DFT results

| compound | space group | case | method | remark | result |
|---|---|---|---|---|---|
| ligand exchange reaction [Fe(NH$_3$)$_3$(H$_2$O)$_3$]²⁺ + NH$_3$ → [Fe(NH$_3$)$_4$(H$_2$O)$_2$]²⁺ + H$_2$O in water | - | - | r2SCAN-D4/SMD//B3LYP-D4 with no outer waters | the same calculation in ωB97M-V/SMD missed its lab check; the method's mean absolute error on like measurements is 8.8 log units; a species may have a lower form | log10 of the complex formation constant at 25 °C 3.1 |
| gas-phase reaction e + MoS$_3$ → MoS$_2$ + S⁺ + 2e | - | - | r2SCAN-D4//ωB97X-D3(BJ) | not checked against measurements | minimum energy thermochemically required for the reaction at 0 K 14.75 eV |
| rearranged bare monoclinic HfO$_2$(001) after replacement of 0.9 O/nm² with 2 Br each | - | 1.05 nm² supercell | r2SCAN+rVV10 | - | q_Hf from Bader analysis before modification, averaged over surface Hf that will bond to 1 added Br 2.66 e; mean Bader charge of surface Hf bonded to 1 added Br, after modification 2.62 e; initial mean bond distance to back-bonded O neighbors, intact bonds, for surface Hf that takes up 1 added Br 2.088 Å; mean Hf–O back-bond length after modification, intact back bonds of surface Hf bonded to 1 added Br 2.074 Å |
| Si-terminated fluorite CoSi$_2$(111) joined to a like-terminated fluorite CoSi$_2$(111) slab through 27.8 × 10¹⁴ atoms cm⁻² of oxygen | - | stacking from bottom to top, close-packed rows parallel, leads aligned | PBEsol + Landauer transport | the same calculation in r2SCAN missed its lab check on sharp joins of pure metals; an idealized interface; may not be converged; tunneling, so only an order of magnitude; a lower structure may exist | specific resistance (resistance × area) 12000 fΩ m²; mean probability of electron backscattering at the interface 100 %; Landauer–Büttiker conductance per unit area 8.355e-05 ×10¹⁵ S/m² |
| one antimony atom adsorbed on the bare (001) face of β-phase Mo$_2$N | - | unreacted on the surface | r2SCAN+rVV10 | this method missed its lab check; the slab's magnetism may be an artefact | energy required to remove the adatom from the surface to vacuum as a free atom 4.72 eV |
| Ga$_3$Re | P4$_2$/mnm | crystal structure from r2SCAN | LAK | - | ballistic conductance per unit area across the (001) plane 0.250 ×10¹⁵ S/m²; ballistic conductance per unit area across the (100) plane 0.239 ×10¹⁵ S/m²; ballistic conductance per unit area across the (110) plane 0.217 ×10¹⁵ S/m²; ballistic conductance per unit area across the (101) plane 0.241 ×10¹⁵ S/m²; ballistic conductance per unit area across the (111) plane 0.238 ×10¹⁵ S/m² |
| β-Ga$_2$O$_3$(001) slab in vacuum (6 cation layers, bulk space group C2/m) | - | indexed using lattice parameters 12.2, 3.0 and 5.8 Å, 2×1 simulation cell, 2 H$_2$O per 37 Å² added to each of the two surfaces | r2SCAN+rVV10 | the same calculation in HSE06 missed its lab check; sensitive to the arrangement of H; the k-mesh can miss a band edge | mean bulk-based ionization potential (IP) of the top and bottom surfaces 7.02 eV |
| reduced-density amorphous InGaZnO$_4$ (ρ = 5.24 g cm⁻³) | - | Zn atom (bonded to 4 O; to 3 O without the defect; 2.74 Å from the defect) at interstitial H (charge +1; as a hydroxyl; nearest metals In at 2.6 Å, In at 2.7 Å, In at 2.7 Å, Zn at 2.7 Å and Zn at 3.6 Å) | HSE06 on r2SCAN geometries | such values missed their lab check; a learned potential made the glass | electric quadrupole interaction constant C_Q(⁶⁷Zn) 42.8 MHz |
| dissociation of SiI$_2$OCH(CH$_2$N(CH$_3$)$_2$)(CH$_3$)* into SiIOCH(CH$_2$N(CH$_3$)$_2$)(CH$_3$)* and I* on Si-terminated NiSi$_2$(111) | - | - | harmonic transition-state theory on rev-vdW-DF2 | this method missed its lab check on barriers | log10(k$_1$/s⁻¹), forward step, T = 200 °C 7.0; log10(k$_1$/s⁻¹), forward step, T = 300 °C 8.0; log10(k$_1$/s⁻¹), forward step, T = 400 °C 8.7; log10 of the reverse reaction rate per site in s⁻¹ at unit coverages and 300 °C 7.9 |
| hydroxyl-terminated α-Al$_2$O$_3$(0001), 15.3 bridging OH per nm² | - | reaction O-H* + Zr(NEtMe)4 → O-Zr(NEtMe)3* + HNEtMe (first ligand exchange), 1.37 nm² supercell | r2SCAN+rVV10 | - | d(H–N) at the TS (bond formed) 1.21 Å; d(Zr–O) at the TS (bond formed) 2.20 Å; TS bond length of the O–H bond that is cleaved 1.31 Å; TS bond length of the Zr–N bond that is cleaved 2.29 Å; minimum possible magnitude of the imaginary frequency at the saddle point 297 cm-1 |
| gas-phase dissociative attachment (e + AsO(OH)$_2$ → OH⁻ + AsO(OH)) | - | - | CCSD(T)//ωB97X-D3(BJ) | not checked against measurements | minimum energy thermochemically required for the reaction at 0 K -0.28 eV |
| extra Al atom in H-free amorphous silicon oxycarbide with 9% C | - | for q = 0, averaged over cells with only the lowest-energy site of each counted | r2SCAN+rVV10 on r2SCAN geometries | not checked against measurements; the glass is a bond-switching model | formation energy with μ_Al = E(bulk Al) 0.63 eV; solution energy relative to a free aluminum atom -3.11 eV |
| SiH$_2$I$_2$* on Cu(111) | - | - | RPBE//rev-vdW-DF2 | the same calculation in rev-vdW-DF2 missed its lab check on binding energies; an adsorbate has partly split; some starts fell apart, so it may be short-lived | harmonic Gibbs free energy of adsorption at 10 Pa and 200 °C 0.55 eV; harmonic Gibbs free energy of adsorption at 10 Pa and 300 °C 0.80 eV; harmonic Gibbs free energy of adsorption at 10 Pa and 400 °C 1.04 eV |
| elementary step CH$_3$C(O)CHC(CH$_2$)O* + * → CH$_2$C(O)CHC(CH$_2$)O* + H* on Co(0001) | - | - | harmonic transition-state theory on RPBE//rev-vdW-DF2 | - | log10(k$_1$/s⁻¹), forward step, T = 200 °C 4.7; log10(k$_1$/s⁻¹), forward step, T = 300 °C 6.2; log10(k$_1$/s⁻¹), forward step, T = 400 °C 7.2; log10 of the reverse reaction rate per site in s⁻¹ at unit coverages and 300 °C 6.9 |
| SiHCl* on Si-terminated Mo$_3$Si(110) | - | - | rev-vdW-DF2 | some starts fell apart, so it may be short-lived | Bader charge on the adsorbate (net) -0.25 e; Δφ on adsorption at 1.35 nm² per adsorbate 0.13 eV; harmonic ν$_{max}$ of the adsorbate 1533 cm-1 |
| amorphous Ta$_2$O$_5$ with 4.7×10¹⁴ OH/cm² | - | reaction MoCl5 → MoCl4* + Cl* at a full inhibitor layer of acetic acid (bound by AcOH + OH* → C2H3O2* + H2O; 3.9 per nm²), less one molecule per cell,, surface cell area 1.27 nm² | HSE06-D3(BJ)//r2SCAN+rVV10 | not checked against measurements; one patch of a glass that a learned potential made; the slab has a lower form | E$_{TS}$ relative to the separated reactants -0.95 eV; ΔE‡ (from the adsorbed state) 0.86 eV |
| electron-attachment-induced CF$_3$ loss from gas-phase Sb(CF$_3$)Cl$_2$ giving SbCl$_2$⁻ | - | - | r2SCAN-D4//ωB97X-D3(BJ) | not checked against measurements; a ground state's spin is unsure | minimum energy thermochemically required for the reaction at 0 K 0.37 eV |
| dissociation step *CH$_3$C(CH)(O)C(CH)CH$_2$ → *CH$_3$C(O)C(CH)CH$_2$ + *CH on the (10-11) facet of Ru | - | - | rev-vdW-DF2 | - | carbon–carbon distance in the transition structure (bond being broken) 1.91 Å; absolute value of the transition-state imaginary frequency, frozen slab 494 cm-1; Q$_{ads}$^TS (Bader, net) -1.41 e; ZPE difference between transition state and initial state -0.08 eV |
| SiPh(OMe)3 adsorbed on bare W(110) | - | not dissociated, surface concentration 0.67E14 cm-2 | rev-vdW-DF2 | - | d$_{min}$(C_ads-W_surf) 2.20 Å |
| a-In–Ga–Zn–O with cation ratio In:Ga:Zn = 3:1:2 | - | O atom (bonded to 2 Ga and 1 Zn; 3.80 Å from the defect) at interstitial H (charge +1; as a hydroxyl; nearest metals In at 2.6 Å, In at 2.7 Å, Ga at 2.9 Å, In at 3.0 Å and Ga at 3.1 Å) | r2SCAN | such values missed their lab check; a learned potential made the glass | oxygen-17 quadrupolar coupling C_Q -5.02 MHz; asymmetry η$_Q$ of the quadrupole coupling tensor 0.59 |
| amorphous In-Ga-Zn oxide (In:Ga:Zn = 4:2:3) | - | O atom (bonded to 4 In; 2.67 Å from the defect) at an O vacancy holding one H (charge -1; as H on metal; the missing O was bonded to 2 In and 2 Zn; nearest metals Zn at 1.8 Å, Zn at 1.9 Å, In at 2.1 Å, In at 2.5 Å and Zn at 3.6 Å) | HSE06 on r2SCAN geometries | such values missed their lab check; a learned potential made the glass; it may ionize in a larger cell; metals trap two of the electrons, and in HSE06 such forms are almost never as stable as charge +1 | oxygen-17 quadrupolar coupling C_Q 1.84 MHz |
| clean NiSi(010) (Pnma setting, b the shortest axis) | - | surface Ni atom (bonded to 4 Si, and to O of the adsorbate; 0.1 Å above the adsorbate-free surface's top heavy atom) beside intact adsorbed acetic acid, coverage = 0.89/nm2 | r2SCAN on r2SCAN+rVV10 geometries | the thin slab distorts; the surface is metastable, as it has a lower form; at best metastable, as a reacted form is lower | Ni Bader charge (ground state) -0.34 e; atoms-in-molecules (AIM) charge on Ni with the core vacancy present and its charge counted 0.03 e |
| asymmetric 64° (7 -5 10)/(3 -1 22) interface in a bicrystal of C11b WSi$_2$ | - | - | r2SCAN | not checked against measurements; a lower structure may exist | excess energy of the grain boundary per unit area 2.43 J m⁻² |
| dissociative attachment of a free electron to an isolated TiS molecule producing Ti and S⁻ | - | - | PBE0-D3(BJ)//ωB97X-D3(BJ) | not checked against measurements; a ground state's spin is unsure | minimum energy thermochemically required for the reaction at 0 K 2.84 eV |
| Si–O bond cleavage in SiF$_3$-OSi(OH)$_3$ (SiO$_2$ cluster model) by HF$_2$⁻ and NH$_4$⁺ in aqueous solution | - | 3 extra explicit H2O, [preassociated etchant] = 1 M, associative mechanism | ωB97M-V/SMD//B3LYP-D4 | this method missed its lab check | ΔE$_{el}$(separated reactants → reactant complex) -60.4 kJ/mol; electronic energy ΔE of transition state 1 (hydrogen transfer and Si–F bond formation) referenced to the free reactants -55.9 kJ/mol; electronic energy of formation of the first intermediate (adduct) from the isolated reactants -100.6 kJ/mol; electronic energy of the second transition state relative to the separated reactants (Si-F forms and H transfer) -83.6 kJ/mol; E$_{elec}$ rel. to isolated reactants (2nd intermediate, adduct) -122.2 kJ/mol; electronic energy of TS3 (H transfer) relative to the separated reactants -115.3 kJ/mol |
| β-Si3N4(0001) with 6.0 NH2 and 6.0 NH per nm², then modified (added HCl: 2.7 per nm²) | - | recoil ejection of NH4 from the surface, kick along the outward normal to the group NH4 as a whole, which has no covalent bonds to the surface and whose N lies 1.01 Å below the highest atom, 1.50 nm² cell at 0 K, one trajectory after a recoil of 5.961 eV | r2SCAN molecular dynamics | - | kinetic energy of the NH$_4$ centre-of-mass motion normal to the surface after 6.75 fs 5.72 eV; kinetic energy of the NH$_4$ centre-of-mass motion normal to the surface after 13.7 fs 5.15 eV; kinetic energy of the NH$_4$ centre-of-mass motion normal to the surface after 20.83 fs 4.55 eV; kinetic energy of the NH$_4$ centre-of-mass motion normal to the surface after 28.29 fs 4.01 eV; kinetic energy of the NH$_4$ centre-of-mass motion normal to the surface after 35.23 fs 3.60 eV |
| reaction of Si(OH)$_3$(OS(O)$_2$(OH)) with H$_3$PO$_4$ in water to give Si(OH)$_3$(OP(O)(OH)$_2$) and H$_2$SO$_4$ | - | 1 mol dm⁻³ in pure water, undissociated forms, no explicit solvent | ωB97M-V/C-PCM//B3LYP-D4 | checked against only a few measurements | Δ$_r$G(25 °C) -8.7 kJ/mol |
| polar orthorhombic ZrO$_2$ (space group Pca2_1) with 6.25% of the cations replaced by La and 6.25% by Ta | - | mechanically free, single Zr$_{28}$La$_2$Ta$_2$O$_{64}$ SQS, monodomain, long axis as 1, polarization as 3, sign of P taken from the fluorite reference | r2SCAN+rVV10 | not checked against measurements | piezoelectric coefficient d$_{33}$ -3.6 pm/V; piezoelectric coefficient d$_{31}$ -3.6 pm/V; piezoelectric coefficient d$_{32}$ -2.4 pm/V; piezoelectric coefficient d$_{15}$ -3.3 pm/V; piezoelectric coefficient d$_{24}$ 9.4 pm/V; substrate-clamped piezoelectric response d33,f along c -5.57 pm/V |
| a-In–Ga–Zn–O with cation ratio In:Ga:Zn = 4:1:1 | - | O atom (bonded to 4 In; 3.93 Å from the defect) at an O vacancy holding one H (charge +1; as H on metal; the missing O was bonded to 1 In and 2 Ga; nearest metals Ga at 1.8 Å, In at 2.3 Å, Ga at 2.7 Å, In at 3.6 Å and In at 3.6 Å) | r2SCAN | not checked against measurements; a learned potential made the glass; without the cell's charged background, about 0.2 eV higher per unit of positive charge; with the core hole its sign may differ | initial-state oxygen 1s core-electron binding energy minus its mean value in the film without defects 0.38 eV; defect-induced initial-state shift in the O 1s binding energy of the same atom -0.06 eV |
| amorphous In-Ga-Zn oxide (In:Ga:Zn = 1:3:6) | - | O atom (bonded to 1 Ga and 3 Zn; 3.28 Å from the defect) at an O vacancy holding one H (charge +1; as H on metal; the missing O was bonded to 1 Ga and 3 Zn; nearest metals Zn at 1.7 Å, Zn at 1.9 Å, Zn at 2.2 Å, Ga at 2.9 Å and Zn at 2.9 Å) | LAK on r2SCAN geometries | such values missed their lab check; a learned potential made the glass | oxygen-17 quadrupolar coupling C_Q -2.77 MHz |
| Si(001)-(2×1):H | - | reaction AsH3(g) + H* → AsH2* + H2(g) (exchange with a surface group; the two bonds swap partners) at a surface Ge atom next to Si, 2.36 nm² supercell | ωB97M-V//r2SCAN+rVV10 with a CCSD(T) cluster correction | not checked against measurements | transition-state energy relative to the adsorbed state 2.27 eV; E$_{TS}$ relative to separated reactants 2.03 eV; reverse barrier height with respect to the products in their adsorbed state 2.55 eV; overall reaction barrier, maximum energy rise from any state to a subsequent state, including product desorption 2.27 eV |
| monoclinic (P21/c) Hf0.5Zr0.5O2 with Ga on 12.5% of the cation sites and compensating vacancies on 3.12% of the O sites | - | clamped to the polar phase's (111) plane at +2% biaxial strain, in its own lowest orientation, one quasi-random Hf14Zr14Ga4O62 cell | r2SCAN+rVV10 | - | mean Bader charge on Ga atoms 2.00 e; mean Bader charge on Hf atoms 2.71 e; mean Bader charge on Zr atoms 2.67 e; mean Bader charge on O atoms -1.34 e |